DFT results

Q: What does PBE give for AgNiCuAl [P4mm] (remark: doubtful)?
A: The mean Fermi speed is 6.583 10⁵ m/s.

Task: estimate the r2SCAN result for TaSi [P63/mmc] (at 3 GPa) (remark: doubtful).
Answer: mean Fermi speed 4.130 10⁵ m/s

Q: What does r2SCAN give for monoclinic triiron tetraselenide [C2/m] (no spin) (remark: doubtful: it includes the strain energy of another functional's geometry)?
A: The ΔE relative to the FM-initialized calculation is 321.9 meV per Fe atom.

Q: What does MACE-MPA-0 (machine-learned potential) give for Hf2Ti2VN5 [I4/mmm] (-1% biaxial strain in the (001) plane)?
A: The E(ε) − E(0) is 3.482 meV atom⁻¹ and the average in-plane stress (tensile positive) is -5.440 GPa.

Q: What does PBEsol give for Ge3Si [P3m1] (-0.5% uniaxial strain along [0001])?
A: The average lateral strain is 0.076 %.

Q: What does PBE give for Al4P3As [Amm2]?
A: The atomic volume is 21.5 Å3/atom.

Task: estimate the GFN1-xTB (tight binding) result for GaB7N4As4 [Pmm2].
Answer: atomic volume 12.7 Å3/atom

Q: What does PBE give for Mn2AlO4 [Imma] (+1.5% biaxial strain in the (001) plane)?
A: The maximum first-shell Mn–neighbour separation r_max is 2.189 Å and the perpendicular strain ε_⊥ along the (001) normal is -1.318 %.

Q: What does r2SCAN+rVV10 give for rhombohedral bismuth (at 1.5 GPa) (remark: doubtful)?
A: The density of states N(E) averaged over approximately E_F ± 0.2 eV is 0.050 states/eV per atom.

Task: estimate the r2SCAN result for α-quartz-type carbon dioxide.
Answer: calculated direct band gap 7.101 eV

Task: estimate the HSE06@PBE result for WMo3Se8 [P-6m2] (+1% uniaxial strain along [1-100], other dimensions held).
Answer: calculated direct band gap 1.933 eV

Task: estimate the LDA result for PbSrZr2O6 [Fm-3m] (remark: doubtful).
Answer: m_h* (harmonic average over directions) 1.443 m_e